A neutral Te-on-Sb antisite in a sheet of BiSbSeTe2 (20-atom cell, from the pure elements) was studied in DFT (PBEsol), where its formation enthalpy equals 1.00 eV. A two-dimensional (2D) nanosheet of ZrPtSb2Br2 (Pm) (1-layer-thick film) was studied in rVV10 (remark: doubtful: the cells may differ in a second way, such as a distortion that only some of them made, so their differences needn't come from the stated change), where its cleaving energy equals 0.16 J/m2. LuYIr6B4 (P6/mmm) was studied in DFT (PBE), where its V/N equals 13.5 A^3/atom. P_S (site 1 of 3) in HfZrS3Se (P3m1) (1/12 substitution) was studied in DFT-LDA, where its theoretical highest occupied to lowest unoccupied eigenvalue gap equals 0.000 eV. Neutral C_Si in WSiC2 (R3m) (28-atom supercell, elemental reference states) was studied in DFT (PBE) (remark: doubtful: it includes the strain energy of another functional's geometry), where its formation enthalpy equals 2.61 eV. Within DFT (PBEsol), TiSnSi2O8 (P3m1) is found to have a ΔE_f of -2.47 eV/atom. Within DFT-LDA, Pb3Si2GeCl18 (R32) is found to have a hole conductivity effective mass (directional harmonic mean) of 3.001 m_e. Within r2SCAN meta-GGA, the (010) surface of NiAl3 (P21/m) (8.6 Å film) is found to have an E_vac − E_F of 4.32 eV. Within r2SCAN+rVV10, a sheet of BN (P-6m2) (3 layers) is found to have a CBM effective mass of 0.49 m_e. Within DFT-LDA, the (11-20) surface of wurtzite HgSe (P63mc) (10.9 Å film) (remark: doubtful: it includes the strain energy of another functional's geometry) is found to have a surface energy σ of 0.26 J/m2. Neutral Co_B (site 2 of 2) in FeCoB2 (Pmn21) (cell size N_atoms = 32) was studied in r2SCAN meta-GGA (remark: doubtful), where its DOS within ~0.4 eV of E_F equals 0.524 states/eV per atom, its spin polarisation near the Fermi level equals -37.17 %, its total spin moment m_s of the cell equals 14.29 μB and its highest spin magnetic moment among all atomic sites equals 2.095 μB. Within GFN1-xTB (tight binding), CuAu-type InGaP2 is found to have a V/N of 24.1 A^3/atom. Experimentally, bulk Si (Fd-3m) has a band gap of 1.11 eV (300 K). Within DFT (PBEsol), the (1 1 0) surface of Si (7.7-Å-thick slab passivated with hydrogen) is found to have a theoretical band gap of 1.09 eV. Within DFT (PBE), W_Nb in Nb (1/32 substitution) is found to have a ΔE_sub of -0.11 eV. Within DFT (PBEsol), neutral V_Ta in CrTaO4 (Cmmm) (cell size N_atoms = 24) is found to have a DOS within ~0.4 eV of E_F of 0.319 states/eV per atom, a spin polarisation near the Fermi level of 99.82 %, a total spin moment m_s of the cell of 6.999 μB and a highest spin magnetic moment among all atomic sites of 1.967 μB. The (110) surface of Ru2CoNi (Pmmm) (4.2 Å film) was studied in DFT (PBEsol), where its average nearest-neighbor distance equals 2.441 Å, its separation of the film's two opposite outermost atomic planes equals 2.059 Å and its minimum nearest-neighbour distance equals 2.409 Å. The (1 0 0) surface of SrPtGe3 (I4mm) (9.0-Å-thick slab) was studied in DFT (PBEsol), where its E_vac − E_F equals 4.02 eV. Neutral Vac_V (next to 6 S) in V2S2SeTe (P3m1) (36-atom supercell, elemental reference states) was studied in SevenNet-l3i5 (machine-learned potential) (remark: doubtful: it includes the strain energy of another functional's geometry), where its formation enthalpy equals 4.07 eV. Within DFT (PBEsol), In3GaSb4 (P-43m) (remark: doubtful: it includes the strain energy of another functional's geometry) is found to have a ΔE_f of -0.07 eV/atom. Within r2SCAN meta-GGA, the (1 1 1) surface of L12 NbZn3 (9.1-Å-thick slab) is found to have a DOS within ~0.2 eV of E_F of 0.616 states/eV per atom. CuInSeS (Cc) was studied in PET-OMat-S (machine-learned potential), where its frequency of the lowest Γ-point optical mode (negative values denote imaginary frequencies) equals 59.13 cm⁻¹. The (1 0 0) surface of AlB2N2P (Imm2) (5.1-Å-thick slab) was studied in DFT (PBEsol), where its theoretical band gap equals 0.65 eV. Within GLLB-SC, B2Te5 (I4/m) is found to have a theoretical minimum vertical band gap of 1.583 eV. In the lab, bulk Si3N4 (amorphous) shows a band gap of 5.0 eV (approximate value). The (0001) surface of beta-Si3N4 (P63/m) (7.3 Å film) was studied in HSEsol, where its theoretical band gap equals 3.23 eV.